Within PBEsol, the (110) surface of MoFe2Pt3 [P4/mmm] (7.6 Å film) is found to have a net spin moment of 1.1 μ_B/atom.
A slab model of the (001) surface of VSiO3 (ca. 10 Å thick, in the ordered crystal's own setting) was studied in HSE06 (remark: not the ground state), where its net spin moment equals 0.5 μ_B/atom.